DFT results

Mn₂Sb₂O₅ (P3̄m1, trigonal), at p = 1.5 GPa; rev-vdW-DF2; a: 3.337 Å; unit-cell parameter c: 12.46 Å; density: 5.991 g/cm³; mean nearest-neighbour (NN) spacing: 2.206 Å; shortest Sb–X distance (X in the first shell): 2.183 Å; longest Sb bond length in the first coordination shell: 2.183 Å
WZ InP; rSCAN; lowest zone-center optical phonon frequency (negative if imaginary): 65.53 cm⁻¹
InVC₂ (R3m, rhombohedral); PBE; mean atomic volume: 14.2 Å^3/atom
ZrPtS₄ (P2/m, monoclinic), (100) biaxial strain, ε = +0.8%; PBE+D3(BJ); a: 5.587 Å; unit cell dimension b: 3.637 Å; unit-cell parameter c: 5.872 Å; density: 5.776 g/cm³; mean nearest-neighbour (NN) spacing: 2.452 Å; shortest Zr–X distance (X in the first shell): 2.550 Å